First-principles data

At the r²SCAN+U level, SrCoCmO4 (space group I4mm) shows an effective mass of electrons in the (001) plane of 0.54 m_0.

According to r2SCAN, In3 Zr1 (space group I4/mmm) has a ħω_p of 4.12 eV, an rms band velocity at the Fermi level of 7.19 ×10⁵ m/s, an electrical resistivity times electron MFP of 22.5 ×10⁻¹⁶ Ω m², a smallest intraband plasma frequency of 2.95 eV, a max. plasma freq. of 4.60 eV and an electrical resistivity times electron mean free path (ρ·λ) for transport along the best axis of 18.4 ×10⁻¹⁶ Ω m².

According to r²SCAN+SOC, Fe4 Nb1 Sn1 (space group F-43m) has a μ<sub>orb</sub> of Nb (spins ∥ a) of -0.022 μB and a μ<sub>orb</sub> of Fe (spins ∥ a) of 0.048 μB.

At the r²SCAN shifted to the HSE06 gap level, Mg2Al3MoS8 (space group R-3m) shows a n<sub>∞</sub> of 2.36, an ε<sub>∞</sub> of 5.57, an index of refraction at 589 nm of 2.47, a long-wavelength Δn of 0.104, a birefringence (λ = 589 nm) of 0.143 and an Abbe coefficient of 15.

According to r2SCAN, Ba2 In3 Sn2 (space group C2/m) has a mean Ba Bader volume of 29.8 Å^3, a mean In Bader volume of 31.5 Å^3 and a mean Sn Bader volume of 36.2 Å^3.

According to r2SCAN, Fe2 Hf4 In5 (space group P2/m) has a magnitude of the spin contribution to the hafnium magnetic moment in the presence of SOC of 0.14 μB, a magnitude of the spin contribution to the iron magnetic moment in the presence of SOC of 1.47 μB and a spin contribution to the total magnetic moment with SOC of 1.70 μB per formula unit.

At the r2SCAN level, Cu1 Ga2 Sr8 (space group C2/m) shows a mean Sr Bader volume of 28.8 Å^3, a mean Cu Bader volume of 63.3 Å^3 and a mean Ga Bader volume of 63.0 Å^3.

At the r2SCAN level, Li1 Na2 P1 S4 (space group I-42m) shows a theoretical min. direct gap of 2.71 eV.